crystal  system  theory  remark  Arrhenius activation energy of desorption of the gaseous product (250 °C) [eV]  log10 of the rate constant of desorption of the gaseous product in s⁻¹ (250 °C)
non-crystalline SiO₂ with 4.1 surface OH groups per square nanometer  reaction O-H* + Hf(NMe2)4 → O-Hf(NMe2)3* + HNMe2 (Hf(NMe2)4 = tetrakis(dimethylamido)hafnium) at a full inhibitor layer of tris(dimethylamino)(methyl)silane (bound by SiMe(NMe2)3 + H* → SiC5H15N2* + C2H7N; 1.4 per nm²), less one molecule per cell,, 1.45 nm² surface unit cell, gas-phase pressure of 10 Pa  transition-state theory on ωB97M-V//r2SCAN+rVV10  not checked against measurements; an upper limit; one patch of a glass that a learned potential made; other bonds change too; the slab has a lower form; with estimated vibrations  0.79  9.2